Simulation summary

Calculations on the reaction [C7H5O2]* + Ru(tmm)(CO)3 → [C7H5O2]Ru(tmm)(CO)2* + CO (Ru(tmm)(CO)3 = tricarbonyl(trimethylenemethane)ruthenium) at a full inhibitor layer of benzoic acid (bound by PhCOOH → C7H5O2* + ½ H2; 1.9 per nm²) on clean (0001) surface of ruthenium (1.57 nm² cell, gas at 10 Pa) with transition-state theory on r2SCAN+rVV10 (remark: not checked against measurements; an unconfirmed saddle; with estimated vibrations) yield a common logarithm of the net per-site reaction rate in s⁻¹ at 150 °C, competition from other reactions ignored of -15.5, a common logarithm of the net per-site reaction rate in s⁻¹ at 250 °C, competition from other reactions ignored of -12.8 and a common logarithm of the net per-site reaction rate in s⁻¹ at 350 °C, competition from other reactions ignored of -10.9.
With transition-state theory on optB88-vdW//r2SCAN+rVV10, we obtain for the reaction O-[C3H9Si]* + Ru(EtCp)2 → O-Ru(EtCp)* + [C3H9Si]EtCp (Ru(EtCp)2 = bis(ethylcyclopentadienyl)ruthenium) at a full inhibitor layer of (dimethylamino)trimethylsilane (bound by SiMe3(NMe2) + H* → SiC3H9* + C2H7N; 2.8 per nm²) on hydroxylated (0001) surface of wurtzite ZnO with 5.6 bridging OH groups per nm² (1.44 nm² cell, gas at 10 Pa) (remark: not checked against measurements; from a constrained structure, not a true saddle; the final products' energy is unknown; the polar slab has an unscreened field; with estimated vibrations) a common logarithm of the net per-site reaction rate in s⁻¹ at 150 °C, competition from other reactions ignored of -63.3, a common logarithm of the net per-site reaction rate in s⁻¹ at 250 °C, competition from other reactions ignored of -51.3 and a common logarithm of the net per-site reaction rate in s⁻¹ at 350 °C, competition from other reactions ignored of -43.2.
Calculations on the reaction O-H* + GaMe3 → O-GaMe2* + CH4 (GaMe3 = trimethylgallium) at a full inhibitor layer of (dimethylamino)trimethylsilane (bound by SiMe3(NMe2) + H* → SiC3H9* + C2H7N; 2.5 per nm²), less one molecule per cell, on a-HfO$_2$ (6.7 OH/nm²) (1.19 nm² cell, gas at 10 Pa) with transition-state theory on optB88-vdW//r2SCAN+rVV10 (remark: not checked against measurements; one patch of a glass that a learned potential made; with estimated vibrations) yield a common logarithm of the net per-site reaction rate in s⁻¹ at 150 °C, competition from other reactions ignored of 4.4, a common logarithm of the net per-site reaction rate in s⁻¹ at 250 °C, competition from other reactions ignored of 4.2 and a common logarithm of the net per-site reaction rate in s⁻¹ at 350 °C, competition from other reactions ignored of 3.6.
With transition-state theory on r2SCAN+rVV10, we obtain for the reaction Ru(tmm)(CO)3 → Ru(tmm)(CO)2* + CO* (Ru(tmm)(CO)3 = tricarbonyl(trimethylenemethane)ruthenium) at a full inhibitor layer of butanoic acid (bound by nPrCOOH → C4H7O2* + ½ H2; 6.1 per nm²) on clean (111) surface of copper (1.48 nm² cell, gas at 10 Pa) (remark: not checked against measurements; a higher saddle may lie on the way; a product has no bond to the surface, and might desorb; a surface atom is drawn up, over an unknown barrier; an unconfirmed saddle; the inhibitors move aside, over an unknown barrier; the product can fall back, so it assumes a further step that takes 1 s; with estimated vibrations) a common logarithm of the net per-site reaction rate in s⁻¹ at 150 °C, competition from other reactions ignored of -43.4, a common logarithm of the net per-site reaction rate in s⁻¹ at 250 °C, competition from other reactions ignored of -37.7 and a common logarithm of the net per-site reaction rate in s⁻¹ at 350 °C, competition from other reactions ignored of -33.7.
With transition-state theory on optB88-vdW//r2SCAN+rVV10, we obtain for the reaction [C4H9S]* + Hf(NMe2)4 → NMe2* + [C4H9S]Hf(NMe2)3 (Hf(NMe2)4 = tetrakis(dimethylamido)hafnium) at a full inhibitor layer of butanethiol (bound by BuSH → C4H9S* + ½ H2; 5.0 per nm²), less one molecule per cell, on Mo(110), with half a layer of O in threefold hollows (2×1) (1.82 nm² cell, gas at 10 Pa) (remark: not checked against measurements; a higher saddle may lie on the way; an inhibitor lifts off the surface, over an unknown barrier; from a constrained structure, not a true saddle; the reference layer relaxed to a lower form; the separated products may be too high; with estimated vibrations) a common logarithm of the net per-site reaction rate in s⁻¹ at 150 °C, competition from other reactions ignored of -35.8, a common logarithm of the net per-site reaction rate in s⁻¹ at 250 °C, competition from other reactions ignored of -30.4 and a common logarithm of the net per-site reaction rate in s⁻¹ at 350 °C, competition from other reactions ignored of -26.7.
With transition-state theory on r2SCAN+rVV10, we obtain for the reaction O-[C6H11]* + Ru(EtCp)2 → O-Ru(EtCp)* + [C6H11]EtCp (Ru(EtCp)2 = bis(ethylcyclopentadienyl)ruthenium) at a full inhibitor layer of 3-hexyne (bound by hexyne + H* → C6H11*; 2.8 per nm²) on w-CoO(0001) with a bridging OH density of 5.7 × 10¹⁴ cm⁻² (Co native oxide model) (1.40 nm² cell, gas at 10 Pa) (remark: not checked against measurements; from a constrained structure, not a true saddle; the final products' energy is unknown; with estimated vibrations) a common logarithm of the net per-site reaction rate in s⁻¹ at 150 °C, competition from other reactions ignored of -67.9, a common logarithm of the net per-site reaction rate in s⁻¹ at 250 °C, competition from other reactions ignored of -55.1 and a common logarithm of the net per-site reaction rate in s⁻¹ at 350 °C, competition from other reactions ignored of -46.4.
Calculations on the reaction Ru(tmm)(CO)3 → Ru(tmm)(CO)2* + CO (Ru(tmm)(CO)3 = tricarbonyl(trimethylenemethane)ruthenium) on OH-terminated a-MoO$_3$ (4.1 OH/nm²) as a model for molybdenum native oxide (1.46 nm² cell, gas at 10 Pa) with transition-state theory on r2SCAN+rVV10 (remark: this method missed its lab check on sticking probabilities; an approximate top, which may be no true saddle; its electronic state is in doubt; one patch of a glass that a learned potential made) yield a common logarithm of the net per-site reaction rate in s⁻¹ at 150 °C, competition from other reactions ignored of -9.8, a common logarithm of the net per-site reaction rate in s⁻¹ at 250 °C, competition from other reactions ignored of -7.9, a common logarithm of the net per-site reaction rate in s⁻¹ at 350 °C, competition from other reactions ignored of -6.5 and a common logarithm of the net per-site reaction rate in s⁻¹ at 450 °C, competition from other reactions ignored of -5.5.
With transition-state theory on rev-vdW-DF2//r2SCAN+rVV10, we obtain for the reaction MoOCl3* + H2 → MoHCl3(OH)* on O-terminated TiN(111) (a complete O layer on the sites of the next N layer, H on a third of the O) carrying the product of O-H* + MoOCl$_4$ → O-MoOCl$_3$* + HCl (0.93 nm² cell, gas at 10 Pa) (remark: not checked against measurements; other bonds change too; the precursor's own reaction is doubtful; the product can fall back, so it assumes a further step that takes 1 s; with estimated vibrations) a common logarithm of the net per-site reaction rate in s⁻¹ at 150 °C, competition from other reactions ignored of -15.8, a common logarithm of the net per-site reaction rate in s⁻¹ at 250 °C, competition from other reactions ignored of -14.9, a common logarithm of the net per-site reaction rate in s⁻¹ at 350 °C, competition from other reactions ignored of -14.4 and a common logarithm of the net per-site reaction rate in s⁻¹ at 450 °C, competition from other reactions ignored of -14.0.
With transition-state theory on rev-vdW-DF2//r2SCAN+rVV10, we obtain for the reaction Hf(NMe2)4 → Hf(NMe2)3* + NMe2* (Hf(NMe2)4 = tetrakis(dimethylamido)hafnium) at a full inhibitor layer of ethanol (bound by EtOH → C2H5O* + ½ H2; 7.8 per nm²), less one molecule per cell, on bare cubic TaN(100), distorted (1.54 nm² cell, gas at 10 Pa) (remark: not checked against measurements; a structure isn't fully relaxed; from a constrained structure, not a true saddle; its electronic state is in doubt; the final products' energy is unknown; the ideal slab's distortion is peculiar to this cell; the inhibitors move aside, over an unknown barrier; with estimated vibrations) a common logarithm of the net per-site reaction rate in s⁻¹ at 150 °C, competition from other reactions ignored of -50.4, a common logarithm of the net per-site reaction rate in s⁻¹ at 250 °C, competition from other reactions ignored of -42.1 and a common logarithm of the net per-site reaction rate in s⁻¹ at 350 °C, competition from other reactions ignored of -36.4.
With transition-state theory on r2SCAN+rVV10, we obtain for the reaction O-[C3H9Si]* + NiCp2 → O-Ni(C5H5)* + [C3H9Si]C5H5 (NiCp2 = bis(cyclopentadienyl)nickel) at a full inhibitor layer of (dimethylamino)trimethylsilane (bound by SiMe3(NMe2) + H* → SiC3H9* + C2H7N; 2.8 per nm²) on amorphous SiO2 with 4.1 OH per nm² (1.45 nm² cell, gas at 10 Pa) (remark: not checked against measurements; its electronic state is in doubt; one patch of a glass that a learned potential made; the slab has a lower form; with estimated vibrations) a common logarithm of the net per-site reaction rate in s⁻¹ at 150 °C, competition from other reactions ignored of -32.6, a common logarithm of the net per-site reaction rate in s⁻¹ at 250 °C, competition from other reactions ignored of -26.3 and a common logarithm of the net per-site reaction rate in s⁻¹ at 350 °C, competition from other reactions ignored of -22.1.
Calculations on the reaction Mo(C6H6)* + H2 → MoH(C6H6)* + H* (with that H on an atom that held the fragment) on amorphous WO3 with 4.1 OH per nm² (a model of tungsten's native oxide), carrying the product of Mo(C6H6)2 → Mo(C6H6)* + C6H6 (1.46 nm² cell, gas at 10 Pa) with transition-state theory on HSE06-D3(BJ)//r2SCAN+rVV10 (remark: not checked against measurements; a higher saddle may lie on the way; a lower path may exist; a spin crossing wasn't calculated; its electronic state is in doubt; one patch of a glass that a learned potential made; the precursor's own reaction is doubtful; the product can fall back, so it assumes a further step that takes 1 s; with estimated vibrations) yield a common logarithm of the net per-site reaction rate in s⁻¹ at 150 °C, competition from other reactions ignored of -16.3, a common logarithm of the net per-site reaction rate in s⁻¹ at 250 °C, competition from other reactions ignored of -15.0, a common logarithm of the net per-site reaction rate in s⁻¹ at 350 °C, competition from other reactions ignored of -14.0 and a common logarithm of the net per-site reaction rate in s⁻¹ at 450 °C, competition from other reactions ignored of -13.4.
Calculations on the reaction [C6H5N]H* + SiH3(NSi2H6) → [C6H5N]SiH3* + disilazane at a full inhibitor layer of aniline (bound by aniline → C6H6N* + ½ H2; 2.7 per nm²) on bare W(110) (1.48 nm² cell, gas at 10 Pa) with transition-state theory on rev-vdW-DF2//r2SCAN+rVV10 (remark: not checked against measurements; from a constrained structure, not a true saddle; other bonds change too; with estimated vibrations) yield a common logarithm of the net per-site reaction rate in s⁻¹ at 150 °C, competition from other reactions ignored of -2.0, a common logarithm of the net per-site reaction rate in s⁻¹ at 250 °C, competition from other reactions ignored of -2.5 and a common logarithm of the net per-site reaction rate in s⁻¹ at 350 °C, competition from other reactions ignored of -2.8.
Calculations on the reaction F* + Hf(MeCp)2Me(OMe) → OMe* + Hf(MeCp)2MeF (Hf(MeCp)2Me(OMe) = methoxo(methyl)bis(methylcyclopentadienyl)hafnium) on amorphous Al2O3 with 7.2 F per nm² (2.22 nm² cell, gas at 10 Pa) with transition-state theory on HSE06-D3(BJ)//r2SCAN+rVV10 (remark: r2SCAN+rVV10 missed its lab check on sticking probabilities; a higher saddle may lie on the way; one patch of a glass that a learned potential made; the slab has a lower form) yield a common logarithm of the net per-site reaction rate in s⁻¹ at 150 °C, competition from other reactions ignored of -4.4, a common logarithm of the net per-site reaction rate in s⁻¹ at 250 °C, competition from other reactions ignored of 0.0, a common logarithm of the net per-site reaction rate in s⁻¹ at 350 °C, competition from other reactions ignored of 2.2 and a common logarithm of the net per-site reaction rate in s⁻¹ at 450 °C, competition from other reactions ignored of 2.1.
With transition-state theory on optB88-vdW//r2SCAN+rVV10, we obtain for the reaction MoO2Cl2 → MoO2Cl* + Cl* (opening one of the surface's Si-Si bonds) on Si(100) (2×1) reconstructed surface with every dimer atom capped by one H (1.18 nm² cell, gas at 10 Pa) (remark: r2SCAN+rVV10 missed its lab check on sticking probabilities; a lower path may exist; a lower, reacted state exists; a spin crossing wasn't calculated; other bonds change too; the product can fall back, so it assumes a further step that takes 1 s; with estimated vibrations) a common logarithm of the net per-site reaction rate in s⁻¹ at 150 °C, competition from other reactions ignored of -12.9, a common logarithm of the net per-site reaction rate in s⁻¹ at 250 °C, competition from other reactions ignored of -13.1, a common logarithm of the net per-site reaction rate in s⁻¹ at 350 °C, competition from other reactions ignored of -13.2 and a common logarithm of the net per-site reaction rate in s⁻¹ at 450 °C, competition from other reactions ignored of -13.2.
Calculations on the reaction Ru(cymene)(chd·H)* + H2 → RuH(cymene)(chd·H)* + H* (with that H on an atom that held the fragment) on β-Si3N4(0001) with 6.0 OH and 6.0 NH per nm², carrying the product of O-H* + Ru(cymene)(chd) → O-Ru(cymene)(chd·H)* (1.50 nm² cell, gas at 10 Pa) with transition-state theory on ωB97M-V//r2SCAN+rVV10 (remark: not checked against measurements; a by-product's leaving isn't counted; a lower path may exist; a product has no bond to the surface, and might desorb; other bonds change too; the product can fall back, so it assumes a further step that takes 1 s; the slab has a lower form; with estimated vibrations) yield a common logarithm of the net per-site reaction rate in s⁻¹ at 150 °C, competition from other reactions ignored of -9.7, a common logarithm of the net per-site reaction rate in s⁻¹ at 250 °C, competition from other reactions ignored of -6.9, a common logarithm of the net per-site reaction rate in s⁻¹ at 350 °C, competition from other reactions ignored of -5.7 and a common logarithm of the net per-site reaction rate in s⁻¹ at 450 °C, competition from other reactions ignored of -6.1.
With transition-state theory on r2SCAN+rVV10, we obtain for the reaction MoO2(acac)2 → C10H13MoO6* + H* (by C-H scission; MoO2(acac)2 = bis(acetylacetonato)dioxomolybdenum) on clean (111) surface of platinum (1.67 nm² cell, gas at 10 Pa) (remark: this method missed its lab check on sticking probabilities; assumes that the H is carried off; its electronic state is in doubt) a common logarithm of the net per-site reaction rate in s⁻¹ at 150 °C, competition from other reactions ignored of 4.1, a common logarithm of the net per-site reaction rate in s⁻¹ at 250 °C, competition from other reactions ignored of 4.1, a common logarithm of the net per-site reaction rate in s⁻¹ at 350 °C, competition from other reactions ignored of 4.1 and a common logarithm of the net per-site reaction rate in s⁻¹ at 450 °C, competition from other reactions ignored of 4.0.
With transition-state theory on HSE06-D3(BJ)//r2SCAN+rVV10, we obtain for the reaction C2H5O* + H2O → EtOH + OH* at a full inhibitor layer of ethanol (bound by EtOH + OH* → C2H5O* + H2O; 5.6 per nm²) on Cu$_2$O(100) slab with 5.6 bridge-bonded OH per nm² (native Cu oxide model) (1.43 nm² cell, gas at 10 Pa) (remark: r2SCAN+rVV10 missed its lab check on layers' densities and losses) a common logarithm of the net per-site reaction rate in s⁻¹ at 150 °C, competition from other reactions ignored of -7.8, a common logarithm of the net per-site reaction rate in s⁻¹ at 250 °C, competition from other reactions ignored of -6.1, a common logarithm of the net per-site reaction rate in s⁻¹ at 350 °C, competition from other reactions ignored of -4.9 and a common logarithm of the net per-site reaction rate in s⁻¹ at 450 °C, competition from other reactions ignored of -4.1.